Computed values

crystal, space group, system, functional, remark, result, experimental value
AlGaSb2, P-4m2, -, PBE0, doubtful: it includes the strain energy of another functional's geometry, mixing energy relative to GaSb and AlSb in the F-43m structure 2.096 meV atom⁻¹, -
InGaSSe, P3m1, "2D slab, 2 layers", HSE06@PBE, -, calculated VBM–CBM gap 1.9 eV, -
nickel monosilicide, -, "(001)-oriented film, about 11 Å thick, with Pd for the outermost Ni", GGA-PBE, -, mean NN distance 2.362 Å; thickness t measured between outermost atomic centres 10.11 Å; substituent–host nearest-neighbor distance in the film 2.358 Å, -
ZrVSe2Te2, Pm, -, PBE+D3(BJ), -, average DOS within approximately ±0.2 eV of the Fermi level 0.520 states/eV per atom; spin polarization near the Fermi level 56.09 %; largest single-site spin moment (m_max) 1.338 μ_B, -
rock-salt HfN, Fm-3m, "P substituting for N, 1 in 16", GGA-PBE, -, average DOS within approximately ±0.4 eV of the Fermi level 0.303 states/eV per atom, -
HfSnS4 (hafnium tin sulfide), C2/m, -, PBE+D3(BJ), -, cell length a 13.12 Å; lattice parameter b 3.627 Å; unit-cell edge length c 6.364 Å; mass per unit volume 5.276 g/cm³; mean NN distance 2.551 Å; angle between the a and c axes of the conventional cell 117.8 deg, -
CuAlCr4S8 (copper aluminum chromium sulfide), F-43m, "neutral missing S atom (next to 1 Al and 3 Cr), 28-atom cell, from the pure elements", GGA-PBE, -, formation enthalpy 3.4 eV, -
CoNi2Si6 (cobalt nickel silicide), Immm, "(110) surface plane, 12.3 Å film", GGA-PBEsol, -, work function 4.9 eV, -
InTe, P-6m2, "sheet, 1 layer", GGA-PBEsol, -, E_vac − E_CBM 3.9 eV, -
TaWS2Se2, P3m1, "As substituting for Se (next to 3 Ta), 12.5% As", DFT-LDA, -, average DOS within approximately ±0.4 eV of the Fermi level 0.386 states/eV per atom, -
Co, Fm-3m, "(111) surface, 8.0 Å film", PW91, doubtful: it includes the strain energy of another functional's geometry, surface energy per unit area 2.0 J/m², Co (Fm-3m): mean surface energy = 1.95 J/m² (solid at melting point)
LaIrGe3 (lanthanum iridium germanide), I4mm, "(100) surface plane, 8.9 Å film", r²SCAN, -, work function 4.2 eV, -
NiAs-type platinum monobismuthide, P63/mmc, "neutral Pt-on-Bi antisite, 32-atom cell", DFT-LDA, -, mean outward relaxation of the nearest neighbours around the defect -0.106 Å; maximum atomic displacement in the host lattice 0.112 Å, -
TiWN2 (titanium tungsten nitride), P-6m2, "(11-20) surface plane, 8.5 Å film", GGA-PBE, -, average DOS within approximately ±0.2 eV of the Fermi level 0.534 states/eV per atom, -
GeSiO4, P2/c, "(001) surface, 7.0 Å film", RPBE, -, ionization potential 7.1 eV, -
GaAl5P3As3, P3m1, -, GFN1-xTB (tight binding), -, polycrystalline shear modulus in the Voigt-Reuss-Hill approximation 33.05 GPa; Hill-averaged Young's modulus 85.20 GPa; single-crystal elastic constant C11 119.7 GPa; single-crystal elastic constant C12 45.01 GPa; single-crystal elastic constant C13 37.04 GPa; single-crystal elastic constant C33 128.1 GPa, -